Simulation summary

crystal, space group, functional, result
Na₄GeSe₄·14H₂O, C2, r²SCAN+rVV10, in-plane conduction-band effective mass 0.60 m_e; conduction-band density-of-states effective mass 0.63 m_e; effective DOS N_c (T = 300 K) 1.2e+19 cm^-3; energy distance from the lowest conduction band to the next 1.12 eV; m_h* 27 m_e; hole mass m_h along the layers 36 m_e
BiErCl₆, C2, r²SCAN+rVV10, in-plane conduction-band effective mass 4.1 m_e; conduction-band density-of-states effective mass 6.4 m_e; effective DOS N_c (T = 300 K) 4e+20 cm^-3; energy distance from the lowest conduction band to the next 0.21 eV; m_h* 3.3 m_e; hole mass m_h along the layers 3.5 m_e
FeSb2O3Br2, P-1, r²SCAN+U+rVV10, in-plane conduction-band effective mass 0.60 m_e; conduction-band density-of-states effective mass 1.7 m_e; effective DOS N_c (T = 300 K) 5.4e+19 cm^-3; separation between the lowest conduction band and the next one of the same spin 0.11 eV; m_h* 11 m_e; hole mass m_h along the layers 12 m_e
LiHCl₂, Cm, r²SCAN+rVV10, in-plane conduction-band effective mass 0.61 m_e; conduction-band density-of-states effective mass 0.52 m_e; effective DOS N_c (T = 300 K) 9.3e+18 cm^-3; energy distance from the lowest conduction band to the next 1.97 eV; m_h* 1.6 m_e; hole mass m_h along the layers 4.3 m_e
C₂H₈CaO₆P₂, C2/c, r²SCAN+rVV10, in-plane conduction-band effective mass 0.57 m_e; conduction-band density-of-states effective mass 0.58 m_e; effective DOS N_c (T = 300 K) 1.1e+19 cm^-3; energy distance from the lowest conduction band to the next 1.02 eV; m_h* 5.1 m_e; hole mass m_h along the layers 3.4 m_e
C₈H₈HoNO₉, P1̄, r²SCAN+rVV10, in-plane conduction-band effective mass 4.2 m_e; conduction-band density-of-states effective mass 3.5 m_e; effective DOS N_c (T = 300 K) 1.7e+20 cm^-3; energy distance from the lowest conduction band to the next 0.14 eV; m_h* 17 m_e; hole mass m_h along the layers 46 m_e
WSn₂F₈, C2/m, r²SCAN+U+rVV10, in-plane conduction-band effective mass 42 m_e; conduction-band density-of-states effective mass 10 m_e; effective DOS N_c (T = 300 K) 8.2e+20 cm^-3; separation between the lowest conduction band and the next one of the same spin 1.26 eV; energy offset to the CBM of the other spin channel 0.91 eV; m_h* 6.1 m_e
YMnCl6, C2, r²SCAN+U+rVV10, in-plane conduction-band effective mass 3.6 m_e; conduction-band density-of-states effective mass 2.5 m_e; effective DOS N_c (T = 300 K) 9.8e+19 cm^-3; separation between the lowest conduction band and the next one of the same spin 4.07 eV; energy offset to the CBM of the other spin channel 2.71 eV; m_h* 2.1 m_e
PdTeBr₂, P1̄, r²SCAN+rVV10, in-plane conduction-band effective mass 0.60 m_e; conduction-band density-of-states effective mass 1.1 m_e; effective DOS N_c (T = 300 K) 3e+19 cm^-3; energy distance from the lowest conduction band to the next 0.02 eV; m_h* 1.1 m_e; hole mass m_h along the layers 1.0 m_e
BaSb₂F₁₂, P1̄, r²SCAN+rVV10, in-plane conduction-band effective mass 0.82 m_e; conduction-band density-of-states effective mass 0.79 m_e; effective DOS N_c (T = 300 K) 1.8e+19 cm^-3; energy distance from the lowest conduction band to the next 0.89 eV; m_h* 24 m_e; hole mass m_h along the layers 18 m_e
SnNiF₄, C2, r²SCAN+U+rVV10, in-plane conduction-band effective mass 1.0 m_e; conduction-band density-of-states effective mass 2.9 m_e; effective DOS N_c (T = 300 K) 1.3e+20 cm^-3; separation between the lowest conduction band and the next one of the same spin 0.46 eV; energy offset to the CBM of the other spin channel 0.05 eV; m_h* 1.6 m_e
C₂₈H₃₂Cl₂MnN₈O₂, P1̄, r²SCAN+rVV10, in-plane conduction-band effective mass 5.9 m_e; conduction-band density-of-states effective mass 3.1 m_e; effective DOS N_c (T = 300 K) 1.4e+20 cm^-3; separation between the lowest conduction band and the next one of the same spin 0.13 eV; energy offset to the CBM of the other spin channel 0.02 eV; density of states effective mass of holes 12 m_e
PdSe₂, P2₁/c, r²SCAN+rVV10, in-plane conduction-band effective mass 0.37 m_e; conduction-band density-of-states effective mass 1.2 m_e; effective DOS N_c (T = 300 K) 3.1e+19 cm^-3; energy distance from the lowest conduction band to the next 0.46 eV; m_h* 0.77 m_e; hole mass m_h along the layers 2.4 m_e
Ge₇F₁₆, Cc, r²SCAN+rVV10, in-plane conduction-band effective mass 2.0 m_e; conduction-band density-of-states effective mass 4.4 m_e; effective DOS N_c (T = 300 K) 2.3e+20 cm^-3; energy distance from the lowest conduction band to the next 0.04 eV; m_h* 8.4 m_e; hole mass m_h along the layers 6.3 m_e
SnCu₂TlBr₈, P1̄, r²SCAN+rVV10, in-plane conduction-band effective mass 4.8 m_e; conduction-band density-of-states effective mass 5.0 m_e; effective DOS N_c (T = 300 K) 2.8e+20 cm^-3; separation between the lowest conduction band and the next one of the same spin 0.91 eV; m_h* 6.6 m_e; hole mass m_h along the layers 6.3 m_e
C₁₆H₁₂CoN₂O₆, P2₁/c, r²SCAN+rVV10, in-plane conduction-band effective mass 6.2 m_e; conduction-band density-of-states effective mass 3.1 m_e; effective DOS N_c (T = 300 K) 1.4e+20 cm^-3; separation between the lowest conduction band and the next one of the same spin 0.01 eV; energy offset to the CBM of the other spin channel 0.24 eV; m_h* 13 m_e
C₈H₄O₄Sn, C2, r²SCAN+rVV10, in-plane conduction-band effective mass 2.0 m_e; conduction-band density-of-states effective mass 4.6 m_e; effective DOS N_c (T = 300 K) 2.5e+20 cm^-3; energy distance from the lowest conduction band to the next 0.11 eV; m_h* 6.1 m_e; hole mass m_h along the layers 4.1 m_e
C8H5N4NaO4, P-1, r²SCAN+rVV10, in-plane conduction-band effective mass 5.8 m_e; conduction-band density-of-states effective mass 6.3 m_e; effective DOS N_c (T = 300 K) 3.9e+20 cm^-3; energy distance from the lowest conduction band to the next 0.00 eV; m_h* 19 m_e; hole mass m_h along the layers 16 m_e
Sb3AsS6, Cmc21, r²SCAN+rVV10, in-plane conduction-band effective mass 0.69 m_e; conduction-band density-of-states effective mass 1.5 m_e; effective DOS N_c (T = 300 K) 4.5e+19 cm^-3; energy distance from the lowest conduction band to the next 0.09 eV; m_h* 1.6 m_e; hole mass m_h along the layers 2.2 m_e
LiCuPaTe3, Cmcm, r²SCAN+rVV10, in-plane conduction-band effective mass 4.8 m_e; conduction-band density-of-states effective mass 8.0 m_e; effective DOS N_c (T = 300 K) 5.7e+20 cm^-3; separation between the lowest conduction band and the next one of the same spin 0.00 eV; m_h* 0.78 m_e; hole mass m_h along the layers 0.57 m_e
Cr₂O₂ClF, Pmm2, r²SCAN+U+rVV10, in-plane conduction-band effective mass 1.4 m_e; conduction-band density-of-states effective mass 4.6 m_e; effective DOS N_c (T = 300 K) 2.5e+20 cm^-3; separation between the lowest conduction band and the next one of the same spin 0.09 eV; energy offset to the CBM of the other spin channel 0.68 eV; m_h* 1.5 m_e
CuS₆Br₂, P1̄, r²SCAN+rVV10, in-plane conduction-band effective mass 12 m_e; conduction-band density-of-states effective mass 9.9 m_e; effective DOS N_c (T = 300 K) 7.8e+20 cm^-3; separation between the lowest conduction band and the next one of the same spin 1.50 eV; m_h* 3.6 m_e; hole mass m_h along the layers 2.9 m_e
Rh₂S₂BrCl, Cm, r²SCAN+rVV10, in-plane conduction-band effective mass 0.41 m_e; conduction-band density-of-states effective mass 0.71 m_e; effective DOS N_c (T = 300 K) 1.5e+19 cm^-3; energy distance from the lowest conduction band to the next 0.68 eV; m_h* 1.7 m_e; hole mass m_h along the layers 1.8 m_e
NpS₂Cl₂, C2/m, r²SCAN+rVV10, in-plane conduction-band effective mass 13 m_e; conduction-band density-of-states effective mass 7.7 m_e; effective DOS N_c (T = 300 K) 5.4e+20 cm^-3; separation between the lowest conduction band and the next one of the same spin 0.00 eV; m_h* 7.8 m_e; hole mass m_h along the layers 12 m_e